Cs2TiBr5I (space group #107), (110)-plane biaxial strain: +1% | PET-MAD-S 1.6 (machine-learned potential) | volume: 36.7 Å³/atom